Computed values

Ge3Si3C2 (space group Pmm2, No. 25), at 3 GPa; r2SCAN (remark: doubtful: the gap is so narrow that the bands may be crossed or inverted); calculated minimum direct band gap: 0.054 eV